DFT results

* reaction Mo(C6H6)2* → Mo(cyclo[CCHCHCHCHCH])(C6H6)* + H* on Si-terminated tetragonal MoSi2(112) precovered with 4.8 CH3 per nm², 1.65 nm² cell: harmonic transition-state theory on RPBE//rev-vdW-DF2 (remark: the barrier may be too high, as the path starts above the reactants' lowest state; the barrier may be too low, as DFT didn't follow the whole path; DFT didn't follow the whole path; may be too fast, as any rise to the separated fragments isn't counted; the reactant is unbound in this method, so this means little) base-10 logarithm of the forward reaction rate constant in s⁻¹ at 200 °C -13.8, base-10 logarithm of the forward reaction rate constant in s⁻¹ at 300 °C -9.3, base-10 logarithm of the forward reaction rate constant in s⁻¹ at 400 °C -6.1
* non-centrosymmetric orthorhombic Pca21 Hf$_{0.5}$Zr$_{0.5}$O$_{2}$ co-substituted with N on 3.12% of the anion positions and F on 3.12% of the anion positions, stress-free, one quasi-random Hf16Zr16O60N2F2 cell, lowest unconstrained path found for polarization reversal in 32 formula units: HSE06 on r²SCAN+rVV10 geometries theoretical energy gap (at the transition state) 5.16 eV
* amorphous InGaZnO$_{4}$ quenched at 270 K/ps, O atom (neighbours Ga at 1.86 Å (which has 4 O), Zn at 2.06 Å (5 O), In at 2.22 Å (6 O)), defect-free, quenched sample 7, 1 eV broadening, energy scale calibrated to ZnO's measured peak: r²SCAN with half a core hole (remark: such values missed their lab check; a learned potential made the glass) O K-edge absorption onset at a cross section of 0.25 Mb 531.60 eV, spectral centroid E$_{c}$ of the oxygen K-edge absorption in the range 528 to 548 eV 538.39 eV, X-ray absorption peak energy E$_{p}$ (O K edge, 1st of 3 peaks) 534.5 eV, O K-edge absorption peak energy (2nd of 3 peaks) 538.0 eV, oxygen K-edge NEXAFS peak position (3rd peak out of 3) 544.0 eV
* amorphous indium gallium zinc oxide with an atomic ratio of In:Ga:Zn = 1:1:2, In atom (with a share of the trapped electrons; neighbours O at 2.10, 2.19, 2.20 and 2.30 Å; nearest metal Zn at 2.87 Å; 1.86 Å from the defect) at an O vacancy (charge 0; the missing O was bonded to 1 In, 1 Ga and 2 Zn; nearest metals Zn at 1.8 Å, In at 1.9 Å, Zn at 1.9 Å, Ga at 2.5 Å and Zn at 3.4 Å): LAK ΔSCF on r²SCAN geometries (remark: not checked against measurements; a learned potential made the glass) In 3d core-level binding energy shift relative to the In average in the defect-free film -0.03 eV
* atomic phosphorus incorporated interstitially just below the (111)-oriented Pd surface, 1.7 P atoms/nm², most stable site 2.15 to 4.3 Å deep: RPBE on rescaled rev-vdW-DF2 geometries (remark: the same calculation in rev-vdW-DF2 missed its lab check on pure metals) incorporation energy of P with μ_P = E(PH$_{3}$) − 3/2 E(H$_{2}$) (gas-phase molecules, negative when exothermic) -1.14 eV, E$_{rel}$ with respect to P_ads 0.39 eV
* monoclinic zirconia (P2$_{1}$/c, No. 14), point defect Ni$_\text{Zr}$, charge -1, spin 1/2, about C1 symmetry, nucleus: Ni with 6 O at 1.86 to 2.19 Å, part of the defect and with the most spin: r²SCAN on HSE06 geometries (remark: not checked against measurements) nuclear quadrupole coupling constant e²qQ/h of ⁶¹Ni -28.0 MHz
* amorphous ternary oxide containing indium and gallium in a mole ratio of 1 to 1, Ga atom (bonded to 5 O; to 4 O without the defect; 3.79 Å from the defect) at an O vacancy with one H 3.3 Å away (charge -1; as H on metal; the missing O was bonded to 1 In and 2 Ga; the metals nearest to the vacant site are In at 1.5 Å, Ga at 1.7 Å, Ga at 2.7 Å, Ga at 3.5 Å and In at 3.7 Å): LAK on r²SCAN geometries (remark: such values missed their lab check; a learned potential made the glass; metals trap two of the electrons, and in HSE06 such forms are almost never as stable as charge +1) ⁷¹Ga C_Q -10.0 MHz
* encounter complex in the gas-phase protolytic reaction of TiI4 with CH3SH yielding Ti(CH3S)I3 and HI, singlet: ωB97X-D3(BJ) r_Ti–I (bond cleaved in the reaction) 2.55 Å, Mayer bond order of the Ti–I bond broken in the reaction 1.20, r_H–S (bond cleaved in the reaction) 1.34 Å, Mayer bond order of the H–S bond broken in the reaction 0.94, Ti–S distance (bond formed in the reaction) 2.62 Å, Mayer bond order of the new Ti–S bond made by the reaction 0.51
* inward migration of atomic nitrogen at the (10$\bar{1}$0) surface of ruthenium, the most weakly bound atom of an adsorbed layer of 10.1 N atoms/nm² (7 per cell), with the others left on the surface, from its most stable site up to 2.15 Å deep to that 2.15 to 4.3 Å deep: RPBE on rescaled rev-vdW-DF2 geometries (remark: not checked against measurements; metastable, as a structure with another adatom moved lies lower; the saddle leads to a state with another adatom moved; not the effective barrier, as the route passes a lower minimum that would trap the atom) energy of the saddle point relative to the starting site, without zero-point energy 1.96 eV
* amorphous indium gallium zinc oxide with an atomic ratio of In:Ga:Zn = 1:3:6, O atom (bonded to 2 Ga and 1 Zn; to 2 Ga and 2 Zn without the defect; 3.09 Å from the defect) at interstitial H (charge -1; as H on metal; nearest metals Zn at 1.6 Å, Zn at 1.8 Å, Ga at 2.5 Å, Zn at 3.1 Å and Zn at 3.3 Å): HSE06 on r²SCAN geometries (remark: such values missed their lab check; a learned potential made the glass; usually not the lowest form at this charge) C_Q (e²qQ/h) of ¹⁷O -3.20 MHz
* ferroelectric orthorhombic hafnium oxide, Al$_\text{Hf}$-F$_\text{O}$ complex, charge +1, spin 1/2, on the O site with 3 Hf at a mean 2.10 Å, about C1 symmetry, nucleus: O with 1 Al at 1.98 Å, 2 Hf at 2.08 to 2.25 Å and 1 O at 2.26 Å, 2.26 Å from the atom with the most spin: HSE06 (remark: a lower, rearranged state exists; the electron may be partly the host's own) local p-channel spin population (PAW-sphere projection) 0.245 electrons
* SiH$_{2}$Cl$_{2}$ adsorbate on Si-terminated Mo$_{3}$Si(110) bearing 17.7 Mo atoms nm⁻², 1.35 nm² cell: optB88-vdW//rev-vdW-DF2 (remark: the same calculation in rev-vdW-DF2 missed its lab check on clean surfaces; an adsorbed state may be short-lived; it may split as it lands) adsorption energy (negative values indicate binding) -1.25 eV
* TiN(111) slab capped by a complete O plane in place of the next N plane, with one O–H bond per three capping O atoms, surface O atom (bonded to 3 Ti; level with the adsorbate-free surface's top heavy atom) beside intact adsorbed TaCl5, coverage 1.08 per nm²: r²SCAN+rVV10 (remark: an idealized termination; a bond of the surface opens) smallest bond length d(O–Ti) 1.84 Å, maximum O–Ti bond length 2.03 Å
* atomistic model 2 of the all-amorphous SiO$_{2}$-on-InGaZnO$_{4}$ stack, Si atom (bonded to 4 O at 1.60 to 1.80 Å; 3.3 Å from the defect's centre; 1.6 Å into the amorphous SiO2 from the interface) at an O vacancy with added H (charge +3; 0.3 Å into the amorphous InGaZnO4 from the interface) in a stack: r²SCAN ΔSCF on HSE06 geometries (remark: atoms' shifts narrowly missed their lab check; one small model of the interface; includes a wider rearrangement of the stack; atoms move off their sites; the passivant doesn't stay bonded at the defect; the frozen core made Si's shifts 12% too large in test molecules) Si 2p XPS peak shift toward higher binding energy from the average position inside the amorphous SiO$_{2}$ before the defect is introduced 1.00 eV
* additional H atom in a-W$_{4}$N, in one cell, at the most stable site, with nearby atoms W 1.88, W 1.94, W 1.96 Å away: r²SCAN (remark: a learned potential made the glass) Bader effective charge of H -0.47 e, H partial volume (approx.) 1.2 Å^3, largest shift in a host atom's position (one tungsten atom) 0.07 Å
* amorphous indium gallium zinc oxide with an atomic ratio of In:Ga:Zn = 4:1:1, O atom (of a hydroxyl; neighbours In at 2.23 Å (which has 5 O), In at 2.24 Å (6 O), In at 2.27 Å (6 O); H at 0.987 Å; 0.99 Å from the defect) at two interstitial H from a split H2 (charge 0; as one H on metal and a hydroxyl; the metals nearest to either H are In at 1.8 Å, In at 2.6 Å, In at 2.6 Å, In at 2.6 Å and In at 2.7 Å): LAK on r²SCAN geometries (remark: such values missed their lab check; a learned potential made the glass) C_Q (e²qQ/h) of ¹⁷O -4.92 MHz, electric field gradient asymmetry parameter 0.53